Computed values

formula; case; functional; magnetic moment within the departing fragment's atomic spheres (at 215.53 fs) [μB]
fluorinated monoclinic HfO2(-111), with 18.3 F per nm², then modified (O replaced by 2 F: 2.3 per nm²); recoil ejection of HfF from the surface, 11.92 eV recoil of HfF as a whole along the outward surface normal, 4 Hf-F and 1 Hf-O bonds to the surface, Hf 2.01 Å below the highest atom, 1.31 nm² cell, 0 K, single trajectory, departing fragment = kicked atoms plus any ligands still attached, minus any atoms that broke away; r2SCAN molecular dynamics; 0.20